Computed values

## monoclinic Pd10TaHf (C2/m)
PET-MAD-S 1.6 (machine-learned potential) results
aggregate shear-wave velocity V_S: 2.277 km/s
θ_D^el: 304.8 K

## orthorhombic PtCo3Ru2V2 (Fmmm)
SevenNet-l3i5 (machine-learned potential) results
aggregate shear-wave velocity V_S: 2.723 km/s
θ_D^el: 391.0 K

## rhombohedral Y3Se2SF3 (R32)
SevenNet-l3i5 (machine-learned potential) results
aggregate shear-wave velocity V_S: 2.775 km/s
θ_D^el: 352.8 K

## rhombohedral SrBa3Si8 (R32)
r2SCAN results
aggregate shear-wave velocity V_S: 3.101 km/s
θ_D^el: 350.1 K

## orthorhombic Ru4Ba2Ge2AsP (Amm2)
HSE06 results
aggregate shear-wave velocity V_S: 2.746 km/s
θ_D^el: 329.1 K

## W3Cr (Cmmm)
PBEsol results
aggregate shear-wave velocity V_S: 2.931 km/s
θ_D^el: 397.6 K

## Ti4Co2AlGa5 (I4mm)
PET-OMat-S (machine-learned potential) results
aggregate shear-wave velocity V_S: 3.240 km/s
θ_D^el: 439.8 K

## monoclinic ScYNa2Se2S2 (P2/m)
MACE-MPA-0 (machine-learned potential) results
aggregate shear-wave velocity V_S: 2.687 km/s
θ_D^el: 309.6 K

## monoclinic Mg2Si2P3As (C2)
PBEsol results
aggregate shear-wave velocity V_S: 3.393 km/s
θ_D^el: 407.6 K

## tetragonal Gd2AsO2 (I4/mmm)
HSE06 results
aggregate shear-wave velocity V_S: 1.948 km/s
θ_D^el: 244.3 K

## monoclinic Al4CaSrO8 (Pm)
PBEsol results
aggregate shear-wave velocity V_S: 4.666 km/s
θ_D^el: 700.8 K

## Ga2AlN2As (Imm2)
PBEsol results
aggregate shear-wave velocity V_S: 3.658 km/s
θ_D^el: 500.1 K